{"formula": "molybdenum phosphide (MoP)", "sg": "P6̄m2", "case": "freestanding 1.58-nm-diameter nanowire oriented along the [21̄1̄0] direction, periodic Mo₂₂P₂₂ cell of 44 atoms, current parallel to the wire, at 300 K", "xc": "PBEsol on rescaled r²SCAN geometries", "remark": "not checked against measurements; functionals differ widely on its moments; the k-mesh may miscount a channel", "ballistic conductance at -0.2 eV relative to the Fermi level [G₀]": 9.83, "ballistic conductance at -0.1 eV relative to the Fermi level [G₀]": 9.86, "ballistic conductance at +0.1 eV relative to the Fermi level [G₀]": 12.5, "ballistic conductance at +0.2 eV relative to the Fermi level [G₀]": 10.3}
{"formula": "α-cristobalite SiO2(101) with 4.9 single silanols per nm²", "case": "Hf atom (in C9H24HfN3O3; bonded to 3 N, and to 2 O of the surface) of the adsorbed product of the step O-Hf(NEtMe)3* + O3 → O-Hf(NEtMe)2(NMeCHMe-OOOH)* (earlier: Hf(NEtMe)4 binds at O-H and loses NEtMe as HNEtMe), coverage 0.61 per nm²", "xc": "r²SCAN+rVV10", "remark": "the product may have lower forms", "smallest bonded Hf–N distance [angstrom]": 2.03, "longest Hf-N bond distance [angstrom]": 2.11, "minimum Hf–O bond distance to the substrate [angstrom]": 2.01, "d_max(Hf–O) to the surface [angstrom]": 2.49, "height h above the top non-H atom of the adsorbate-free slab [angstrom]": 1.4}
{"formula": "amorphous TiO₂ with 4.1 OH/nm²", "case": "reaction O-H* + Mo(NtBu)2(NMe2)2 → O-Mo(NtBu)(NHtBu)(NMe2)2* (Mo(NtBu)2(NMe2)2 = bis(tert-butylimido)bis(dimethylamido)molybdenum), A = 1.46 nm², P = 10 Pa", "xc": "transition-state theory on rev-vdW-DF2//r²SCAN+rVV10", "remark": "this method missed its lab check on sticking probabilities; one patch of a glass that a learned potential made; the product can fall back, so it assumes a further step that takes 1 s", "base-10 logarithm of the per-site net rate in s⁻¹ at 150 °C, assuming no competing reactions": 2.2, "base-10 logarithm of the per-site net rate in s⁻¹ at 250 °C, assuming no competing reactions": -1.9, "base-10 logarithm of the per-site net rate in s⁻¹ at 350 °C, assuming no competing reactions": -4.7, "base-10 logarithm of the per-site net rate in s⁻¹ at 450 °C, assuming no competing reactions": -6.7}
{"formula": "interstitial S in the Rh(111) subsurface", "case": "1.8 S atoms/nm², lowest-energy site within 2.15 Å below the surface", "xc": "rev-vdW-DF2", "remark": "a host atom moved far off its site", "S z-coordinate relative to the top atoms of the clean slab (positive towards vacuum) [angstrom]": -0.24, "distance from the sulfur atom to its nearest rhodium neighbor [angstrom]": 2.09, "QTAIM charge of S [e]": -0.20}
{"formula": "PhSH adsorbed on TiN(111), with a full layer of O in the places of the next N", "case": "not dissociated, surface concentration 1.08E14 cm-2", "xc": "rev-vdW-DF2", "remark": "not checked against measurements; an idealized termination", "adsorption energy (negative if bound) [eV]": -0.59}
{"formula": "interstitial hydrogen close to the interface of m-HfO₂(001) with amorphous SiO₂", "case": "host a-SiO₂, depth from interface 1: 6.3 Å, bonded neighbors: 1 O at q = +1, 1 Si at q = -1", "xc": "HSE06", "remark": "one site in one model; a metastable level; its depth differs with its charge; this method missed its lab check; includes rebonding", "optical level for charge -1 to 0, above the valence-band maximum of monoclinic HfO₂ [eV]": 0.72, "energy gained by relaxing the defect in charge state 0 from the geometry of charge state -1 [eV]": 2.58, "mass-weighted atomic displacement on charge capture or emission, ΔQ (0/-1) [amu^½ Å]": 8.6}
{"formula": "SiF₂I₂* on Si-terminated t-MoSi₂(112)", "xc": "detailed balance with unit sticking on r²SCAN+rVV10//rev-vdW-DF2", "remark": "the same calculation in rev-vdW-DF2 missed its lab check on binding energies", "log10(k_des/s⁻¹) at 200 °C": 11.7, "log10(k_des/s⁻¹) at 300 °C": 12.6, "log10(k_des/s⁻¹) at 400 °C": 13.1}
{"formula": "zincblende GeSi", "case": "point defect In_Ge", "xc": "r²SCAN with HSE06 band edges", "remark": "this method missed its lab check", "highest thermodynamically stable charge state [e]": 0.00, "lower limit of the stable charge states [e]": -1}
{"formula": "V_O defect in the interface region of GeO₂ on Ge(001)", "case": "0.6 Å into the amorphous GeO2 from interface 1, total charge 0, reaction: Ge-Ge + HF → Ge-F + H-Ge", "xc": "r²SCAN+rVV10", "remark": "one path at one site in one model; the bonds that change differ from those named; may include a change elsewhere in the stack; the products have a lower arrangement; not checked against measurements", "energy of the transition state relative to the final state [eV]": 1.61, "reaction energy, ΔE [eV]": -0.65}
{"formula": "β-Si₃N₄(0001) surface with OH and NH densities of 6.0 and 6.0 nm⁻², respectively", "case": "reaction OH* + BuSH → SBu* + H2O (BuSH = butanethiol), A = 1.50 nm², P = 10 Pa", "xc": "transition-state theory on HSE06-D3(BJ)//r²SCAN+rVV10", "remark": "not checked against measurements; the slab has a lower form", "Arrhenius-form activation energy for release of the gaseous product from the surface at 250 °C [eV]": 0.34, "log10 of the desorption rate constant of the gaseous product in s⁻¹ at 250 °C": 12.8}
{"formula": "decomposition CH₃NCH* → CH₂NCH* + H* over Si-terminated IrSi(011), indexed with b < a < c", "xc": "r²SCAN+rVV10//rev-vdW-DF2", "remark": "not checked against measurements", "surface reaction energy ΔE, each adsorbate in its own cell [eV]": 0.65}
{"formula": "gaseous MoBr2", "case": "name: molybdenum dibromide", "xc": "ωB97M-V//ωB97X-D3(BJ)", "contribution of molybdenum 4d atomic orbitals to the molecular orbital that loses an electron on vertical ionization [%]": 62, "contribution of bromine 4p atomic orbitals to the molecular orbital that loses an electron on vertical ionization [%]": 36, "rms radius of the hole orbital for vertical ionization [angstrom]": 1.8}
{"formula": "indium gallium zinc oxide (ZnInGaO₄)", "sg": "R3m", "case": "point defect Ge_Ga", "xc": "r²SCAN with HSE06 band edges", "remark": "a further charge may be stable; this method missed its lab check", "highest thermodynamically stable charge state [e]": 1, "lower limit of the stable charge states [e]": 0.00}
{"formula": "electron-induced dipolar dissociation of gaseous ReO₃(NH₂) into O⁻ and ReO₂(NH₂)⁺", "xc": "r²SCAN-D4//ωB97X-D3(BJ)", "remark": "not checked against measurements", "thermochemical threshold at 0 K [eV]": 13.52}
{"formula": "solid-phase Hf(C₅H₅)₂Cl₂", "case": "hypothetical molecular crystal built by substitution into the Zr analogue's structure, P1̄, 4 f.u. per primitive cell", "xc": "rev-vdW-DF2", "remark": "this method missed its lab check on differences between like compounds; this functional's sublimation energies depend on the pseudopotentials", "E_sub (no ZPE or thermal corrections) [kJ/mol]": 113.6, "solid-to-gas enthalpy change at 298 K [kJ/mol]": 108.4, "ΔE (crystal → unrelaxed gas-phase molecules) [kJ/mol]": 116.8, "ΔE_intra (crystal conformation → relaxed gas-phase conformation) [kJ/mol]": -3.2}
{"formula": "reaction Ru(Cp)* → Ru(cyclo[CCHCHCHCH])* + H* on Ru/Si-terminated CsCl-type RuSi(110)", "xc": "RPBE//rev-vdW-DF2", "activation energy from the adsorbed reactant [eV]": 1.73}